Simulation summary

Formula, Space group, Case, Functional, Remark, Result
AsNi₅Zr, #123, "gallium-on-arsenic substitution, 1-in-4 replacement", r2SCAN, -, DOS near E_F (about ±0.4 eV) 0.379 states/eV per atom
ZrGe2O6, C2/c, "Sc substituting for Zr, 1 in 4", r2SCAN, -, net spin magnetic moment per cell 1 μB
SnY₄Zn₃ (10-10) surface, #166, d_slab = 7.3 Å, WC, doubtful: it includes the strain energy of another functional's geometry, surface energy per unit area 1.4 J/m²
Au₄Nb (101) surface, #139, d_slab = 5.7 Å, SOGGA, doubtful: it includes the strain energy of another functional's geometry, surface energy per unit area 1.6 J/m²
Co₃Fe₄Ni₂Pt, #99, -, PBEsol, -, net spin moment 1.8 Bohr magnetons per atom
LaSc₅Zn₄, -, "(101) thin film, ~10 Å thick, indexed on the ordered crystal's axes, outermost Sc replaced by Hf", HSE06, -, electron work function 3.7 eV
Al₂AsInSb₂ (010) surface, #44, d_slab = 12.9 Å, SG4, -, E_vac − E_CBM 4.1 eV
Mn3Co7, P4/mmm, -, PET-OMat-S (machine-learned potential), not the ground state; without LO-TO splitting, highest phonon wavenumber at q = 0 (without LO–TO splitting) 255 cm⁻¹
NbPtRhZn, #119, "neutral zinc-on-platinum antisite defect, 32-atom host supercell", r2SCAN, -, DOS near E_F (about ±0.4 eV) 0.449 states/eV per atom
In₆YZn, #123, "neutral zinc-on-yttrium antisite defect, 32-site supercell, all Δμ = 0 relative to the elemental phases", LDA, doubtful: it includes the strain energy of another functional's geometry, formation enthalpy 2.5 eV
V8Au, I4/mmm, "(100) surface, 17.7 Å film", HISS, "doubtful: a missing or small moment may come from starting with too little spin, or none", DOS near E_F (about ±0.2 eV) 0.715 states/eV per atom
Al₂C₂Ta₃Zr (11-20) surface, #156, d_slab = 7.8 Å, PBEsol, -, electron work function 3.5 eV